When the reaction O-[C3H9Si]* + AlMe3 → O-AlMe2* + [C3H9Si]Me (AlMe3 = trimethylaluminium) at a full inhibitor layer of (dimethylamino)trimethylsilane (bound by SiMe3(NMe2) + H* → SiC3H9* + C2H7N; 2.8 per nm²), less one molecule per cell, on a-SiO2 with a surface OH coverage of 4.1 per nm² (1.45 nm² cell, gas at 10 Pa) is calculated with transition-state theory on HSE06-D3(BJ)//r2SCAN+rVV10 (remark: not checked against measurements; one patch of a glass that a learned potential made; the slab has a lower form; with estimated vibrations), the common logarithm of the net per-site reaction rate in s⁻¹ at 150 °C, competition from other reactions ignored is -17.8, the common logarithm of the net per-site reaction rate in s⁻¹ at 250 °C, competition from other reactions ignored is -14.8 and the common logarithm of the net per-site reaction rate in s⁻¹ at 350 °C, competition from other reactions ignored is -12.7.